Computed values

compound	space group	case	theory	ionisation energy [eV]
SrIn2Se4	Fddd	(011) surface, ending in 4 Se over In, In and Sr, from the bulk band edges	HSE	6.53
Sn3(PO4)F3	R3, #146	(11-20) facet, terminated by F over Sn, from the bulk band edges	HSE	6.87
RbF·H2O	Pnma	(011) surface, ending in H over O, H and Rb, from the bulk band edges	HSE	7.13
rhombohedral B4C	R-3m	(0001) surface, ending in half a plane of C over 3 B, from the bulk band edges	r²SCAN	6.21
Rb3W2Cl9	P6_3/mmc, #194	(10-11) facet, terminated by Cl over Rb, from the bulk band edges	HSE	5.34
SrP2	P2_1/c, #14	(001) facet, terminated by half a plane of Sr over P, from the bulk band edges	r²SCAN	3.73
La3AlCrS7	P2_1, #4	(001) facet, terminated by S over S and La, from the bulk band edges	r²SCAN	4.57
BaLa2O4	Pnma	(001) surface, ending in O over O and Ba, from the bulk band edges	HSE	5.45
K2SnCl6	P21/c	(10-2) surface, ending in Cl over KCl, from the bulk band edges	r2SCAN+rVV10	7.43
Ag3TaTe4	P-43m, #215	(111) facet, terminated by Ta over 4 Te, from the bulk band edges	r2SCAN+rVV10	4.56
V2MoO8	C2/m, #12	(201) facet, terminated by half a plane of MoO over O, from the bulk band edges	r²SCAN	6.95
C8HN4O2Rb	P2_1/c, #14	(100) facet, terminated by half a plane of OH over half a plane of RbCN2, half a plane of CN, half a plane of C, half a plane of CO, half a plane of CN, half a plane of C, half a plane of C, half a plane of CN, half a plane of CO, half a plane of C, half a plane of CN, half a plane of RbCN2, half a plane of OH and OH, from the bulk band edges	r2SCAN+rVV10	5.54